Co3 Ge2 Y1 (P6/mmm)
functional: r²SCAN
stiffness coefficient c11: 287 GPa
stiffness coefficient c12: 72.8 GPa
stiffness coefficient c13: 108 GPa
stiffness coefficient c33: 357 GPa
stiffness coefficient c44: 107 GPa

F5 Ga1 Sr1 (C2/c)
functional: r²SCAN
stiffness coefficient c44: 39.2 GPa
stiffness coefficient c55: 49.1 GPa
stiffness coefficient c66: 17.5 GPa
stiffness coefficient c15: 52.6 GPa
stiffness coefficient c25: -18.4 GPa
stiffness coefficient c35: -21.5 GPa

Ba1 O6 Pd1 Se1 (P312)
functional: r²SCAN
stiffness coefficient c11: 209 GPa
stiffness coefficient c12: 102 GPa
stiffness coefficient c13: 60.3 GPa
stiffness coefficient c33: 143 GPa
stiffness coefficient c44: 37.8 GPa
stiffness coefficient c15: -15.8 GPa

Ca3LaP2N (Immm)
functional: r²SCAN
stiffness coefficient c11: 140 GPa
stiffness coefficient c12: 20.2 GPa
stiffness coefficient c13: 34.8 GPa
stiffness coefficient c22: 145 GPa
stiffness coefficient c23: 36.1 GPa
stiffness coefficient c33: 130 GPa

Co1 Fe2 O9 Sr3 (C2/m)
functional: r2SCAN+U
stiffness coefficient c11: 271 GPa
stiffness coefficient c12: 88.0 GPa
stiffness coefficient c13: 79.9 GPa
stiffness coefficient c22: 279 GPa
stiffness coefficient c23: 83.5 GPa
stiffness coefficient c33: 293 GPa

C1 O1 Sc2 (Pmmn)
functional: r²SCAN
stiffness coefficient c44: 140 GPa
stiffness coefficient c55: 103 GPa
stiffness coefficient c66: 148 GPa

C6H10N3O11P2Tb (C2/c)
functional: r2SCAN+rVV10
stiffness coefficient c44: 13.8 GPa
stiffness coefficient c55: 23.4 GPa
stiffness coefficient c66: 4.9 GPa
stiffness coefficient c15: -18.0 GPa
stiffness coefficient c25: 3.8 GPa
stiffness coefficient c35: -8.6 GPa

Ga3 La4 Si1 (Pmm2)
functional: r²SCAN
stiffness coefficient c11: 102 GPa
stiffness coefficient c12: 29.8 GPa
stiffness coefficient c13: 25.9 GPa
stiffness coefficient c22: 95.1 GPa
stiffness coefficient c23: 36.8 GPa
stiffness coefficient c33: 95.3 GPa

Co1 O14 S2 Te2 Y2 (P-1)
functional: r2SCAN+U
stiffness coefficient c45: -12.9 GPa
stiffness coefficient c46: 2.0 GPa
stiffness coefficient c56: 0.6 GPa

Ba1 F6 In1 Mo1 (P-3)
functional: r2SCAN+U
stiffness coefficient c15: -0.3 GPa

Sc3PtC (Imma)
functional: r²SCAN
stiffness coefficient c44: 48.2 GPa
stiffness coefficient c55: 55.9 GPa
stiffness coefficient c66: 55.6 GPa

C6H8MnO4S2 (P21212)
functional: r2SCAN+rVV10
stiffness coefficient c11: 24.6 GPa
stiffness coefficient c12: 24.4 GPa
stiffness coefficient c13: 12.7 GPa
stiffness coefficient c22: 73.2 GPa
stiffness coefficient c23: 19.5 GPa
stiffness coefficient c33: 41.1 GPa

LaMnFeGe2 (I-4m2)
functional: r²SCAN
stiffness coefficient c11: 155 GPa
stiffness coefficient c12: 39.5 GPa
stiffness coefficient c13: 60.4 GPa
stiffness coefficient c33: 143 GPa
stiffness coefficient c44: 72.7 GPa
stiffness coefficient c66: 59.1 GPa

Al2 As2 Cs2 O9 (P-1)
functional: r²SCAN
stiffness coefficient c45: 0.0 GPa
stiffness coefficient c46: -0.8 GPa
stiffness coefficient c56: -7.3 GPa

Ge1 Nb1 Ta1 (Pnma)
functional: r²SCAN
stiffness coefficient c44: 120 GPa
stiffness coefficient c55: 87.3 GPa
stiffness coefficient c66: 155 GPa

F3 Ge1 In1 (P21/m)
functional: r2SCAN+rVV10
stiffness coefficient c11: 30.6 GPa
stiffness coefficient c12: 16.3 GPa
stiffness coefficient c13: 6.4 GPa
stiffness coefficient c22: 34.4 GPa
stiffness coefficient c23: 4.5 GPa
stiffness coefficient c33: 27.1 GPa

F8 Ni1 Y2 (C2/m)
functional: r2SCAN+U
stiffness coefficient c44: 35.4 GPa
stiffness coefficient c55: 75.9 GPa
stiffness coefficient c66: 24.2 GPa
stiffness coefficient c15: -25.6 GPa
stiffness coefficient c25: 30.6 GPa
stiffness coefficient c35: 8.5 GPa

Ag2 Mg1 Mn2 O6 (R-3)
functional: r2SCAN+U
remark: elastically unstable
stiffness coefficient c11: 270 GPa
stiffness coefficient c12: 85.9 GPa
stiffness coefficient c13: 56.7 GPa
stiffness coefficient c33: 193 GPa
stiffness coefficient c44: -12.1 GPa
stiffness coefficient c14: 0.4 GPa

Cu1 Ni2 Sc2 (Immm)
functional: r²SCAN
stiffness coefficient c44: 19.7 GPa
stiffness coefficient c55: 23.4 GPa
stiffness coefficient c66: 59.0 GPa

LiGaI3 (P21/m)
functional: r2SCAN+rVV10
stiffness coefficient c11: 30.6 GPa
stiffness coefficient c12: 8.9 GPa
stiffness coefficient c13: 7.7 GPa
stiffness coefficient c22: 27.0 GPa
stiffness coefficient c23: 9.4 GPa
stiffness coefficient c33: 28.6 GPa

LaMgInBi3 (P21/m)
functional: r2SCAN+rVV10
stiffness coefficient c44: 20.6 GPa
stiffness coefficient c55: 15.8 GPa
stiffness coefficient c66: 22.0 GPa
stiffness coefficient c15: 3.7 GPa
stiffness coefficient c25: -5.4 GPa
stiffness coefficient c35: 0.5 GPa

Au1 Rb1 Te1 (P63/mmc)
functional: r2SCAN+rVV10
stiffness coefficient c11: 87.1 GPa
stiffness coefficient c12: 47.0 GPa
stiffness coefficient c13: 13.6 GPa
stiffness coefficient c33: 33.2 GPa
stiffness coefficient c44: 14.3 GPa

Ag2 Hg1 S2 Se2 Si1 (C2)
functional: r²SCAN
stiffness coefficient c46: 0.8 GPa

Co4 Ga1 (I4/m)
functional: r²SCAN
stiffness coefficient c16: -59.4 GPa